Calculated properties

| compound | symmetry | case | theory | remark | substitutional energy [eV] |
|---|---|---|---|---|---|
| trigonal Sc6WSb2 | P31m | Mg_Sc center (11-fold site), 1/18 substitution | rev-vdW-DF2 | doubtful: it includes the strain energy of another functional's geometry | 0.93 |
| tetragonal SnGe2 | I-4m2 | Sb_Ge center (next to 4 Sn), 1/20 substitution | PBEsol | - | 0.38 |
| monoclinic ordered In0.625Al0.375As0.25Sb0.75 | Pm | Se_As center (next to 3 Al and 1 In), 1/4 substitution | SG4 | doubtful | -0.07 |
| chalcopyrite magnesium silicon arsenide | - | Bi_Mg center, 1/16 substitution | r2SCAN | - | 3.21 |
| SrCu2Al3 | Cmcm | Si substituting for Al (7-fold site), 1 in 12 | PBEsol | - | 0.02 |
| trigonal Ba3Au2Zn2P4 | P-3m1 | Al_Zn center, 1/8 substitution | r2SCAN | - | -0.01 |
| Hf2Zr7 | P-62m | Nb substituting for Hf, 1 in 6 | r2SCAN+SOC | - | 0.40 |
| Ti3C2Si | P63/mmc | Pt substituting for Ti (3-fold site), 1 in 24 | PBEsol | - | 2.93 |
| enargite-type copper thiophosphate | - | Al_P center, 1/4 substitution | r2SCAN | - | -1.75 |
| monoclinic YIrO5 | C2/c | S_O center (site 1 of 3), 1/20 substitution | PBEsol | - | 2.09 |
| A15 Ta3Au | - | Be_Au center, 1/8 substitution | MACE-MPA-0 (machine-learned potential) | - | 0.12 |
| φ-AgIn2 | I4/mcm | Cu substituting for Ag, 1 in 8 | HSE06 | - | 0.07 |
| B2 TiCo | Pm-3m | Pd_Ti center, 1/16 substitution | MS-PBEl | doubtful: it includes the strain energy of another functional's geometry | 0.54 |
| rhombohedral Sb2Se2Te | R-3m | Pt_Sb center, 1/26 substitution | r2SCAN+D3(BJ) | - | 0.57 |
| hexagonal Mg2Ge3O8 | P6_3mc | Cu_Mg center (4-fold site), 1/4 substitution | r2SCAN+D3(BJ)-ATM | - | 5.34 |
| stannite CZTS | - | Sc_Sn center, 1/5 substitution | PET-OMat-S (machine-learned potential) | - | -3.08 |